- Ru(hcp)(0001) / a-TaN, about 5 Å, melt-quenched / Ru(hcp)(0001), ground state among 3 small samples only, first-named layer at the bottom, close-packed rows parallel across the stack: PBEsol (remark: the same calculation in r2SCAN missed its lab check; a learned potential made the glass) rigid work of separation at the weakest rigid cut 4.47 J/m^2, relaxed W_sep at the weakest rigid cut 1.98 J/m^2, rigid W_sep at the lower Ru/TaN interface 5.43 J/m^2, unrelaxed separation work between the TaN and the overlying Ru 5.12 J/m^2
- In-Zn-O in the amorphous phase (In:Zn at. ratio 5:1), In atom (bonded to 6 O; to 5 O without the defect; 2.65 Å from the defect) at interstitial H (charge +1; as a hydroxyl; nearest metals In at 2.5 Å, In at 2.6 Å, In at 2.7 Å, In at 2.9 Å and In at 3.0 Å): HSE06 on r2SCAN geometries (remark: such values missed their lab check, which had only other elements; a learned potential made the glass) C_Q (e²qQ/h) of ¹¹⁵In 183 MHz
- F on the O site of o-Hf0.5Zr0.5O2 sandwiched between TiN(111) electrodes having 5.6 more O per nm², in orthorhombic Hf0.5Zr0.5O2, 3.8 Å from the outermost electrode plane at interface 1, site coordinated by 2 Hf and 1 Zr, 6.3×10¹³ cm⁻²: HSE06 (remark: one site in one model; run without spin) defect-to-electrode electron transfer (Bader charge analysis) 0.41, shortest interatomic distance from the F atom to a bonded neighbor, Hf 2.08 Å, Bader charge on F -0.82 e
- PF* → F* + P* on Si-terminated Mo3Si(110): harmonic transition-state theory on rev-vdW-DF2 (remark: this method missed its lab check on barriers) log10 of the forward rate coefficient in s⁻¹ at 200 °C 12.6, log10 of the forward rate coefficient in s⁻¹ at 300 °C 12.7, log10 of the forward rate coefficient in s⁻¹ at 400 °C 12.7, base-10 logarithm of the per-site reverse rate constant in s⁻¹ at 300 °C and unit coverages 0.8
- gas-phase dissociation Mo(NtBu)2(NMe2)2 → Mo(NtBu)2(NMe2) + NMe2: B2GP-PLYP-D3(BJ)//ωB97X-D3(BJ) (remark: not checked against measurements) bond dissociation energy D_0 3.45 eV
- interstitial C at the asymmetric 22° grain boundary (10 -9 -1 7)/(5 -11 6 7) in hcp Ru, site ranked 20 of 101 from the most stable by a learned potential, 0.84 solute atoms per nm²: LAK + Landauer transport (remark: the same calculation in r2SCAN missed its lab check on pure metals' clean boundaries) segregation-induced change in GB specific resistance 0.003 fΩ m², area-normalized resistance 0.667 fΩ m², ⟨R⟩ for electrons impinging from the (10 -9 -1 7) grain 50.9 %, ⟨R⟩ for electrons impinging from the (5 -11 6 7) grain 52.1 %, conductance per area from the Landauer formula 0.7722 ×10¹⁵ S/m²
- bare rutile SnO2(110), reaction SiMe3(NMe2) → SiMe3* + NMe2* (dissociative adsorption), 1.29 nm² cell: RPBE//r2SCAN+rVV10 (remark: r2SCAN+rVV10 missed its lab check on barriers; a spin crossing wasn't calculated; sensitive to the slab's thickness; the path was followed in a higher electronic state) energy barrier measured from the adsorbed state 0.79 eV, ΔE‡ measured from the infinitely separated reactants 1.12 eV, effective energy barrier (largest climb from any state to any later state on the path) 1.12 eV
- solid Al(C3H9As)Cl3 (C3H9As has SMILES C[As](C)C), hypothetical molecular crystal, P21/m, primitive cell containing 2 f.u., structure prototype: the Ga analog: rev-vdW-DF2 (remark: this method missed its lab check on differences between like compounds; probably too high, as the crystal has no thermal expansion or disorder) molar sublimation entropy Δ_subS_m(298 K, 1 bar) 212 J/(mol K)
- cubic diamond (carbon), Nb_C: HSE06 (remark: not converged with the cell's size; less sure for a partly filled d or f shell; the host's gap may be too narrow) (0/1-) defect level above the top of the valence band 3.66 eV, (0/1-) defect level below the bottom of the conduction band 1.63 eV
- HNMe2 adsorbed on β-Si3N4(0001) with 6.0 F and 6.0 NH per nm², molecularly adsorbed at 0.67 per nm²: ωB97M-V//r2SCAN+rVV10 (remark: not checked against measurements) adsorption energy E_ads (negative = exothermic) -0.53 eV
- hydrogenated amorphous silicon carbonitride (a-SiCN:H, 21 at.% H, Si46N32C26H28 cell), one HCl molecule, bottleneck site of one cell, centred 1.77 Å from the nearest atom of the original gas-free glass, encircled by 11 Si, 5 C and 6 N ring atoms, nearest contact hydrogen to hydrogen at 1.42 Å: PBE0-D3(BJ) on r2SCAN+rVV10 geometries (remark: not checked against measurements; the glass is a bond-switching model; for the intact gas, which may also react with the glass; counted from a lower form of the glass) ETS − E_min for diffusion (TS: highest point of the easiest path through the glass, min: lowest-energy site) 1.41 eV
- the aqueous cleavage of the Si-O bond of SiF3-OSi(OH)3 (a cluster model of SiO2) by H2SO4, 3 further explicit waters, etchant at 1 mol/L, its parts already together, associative path: PBE0-D3(BJ)/SMD//B3LYP-D4 (remark: this method missed its lab check; no saddle was found, so a constrained structure stands in for it) G(TS1) − G(separated reactants) for Si–O formation at 25 °C 36.3 kJ/mol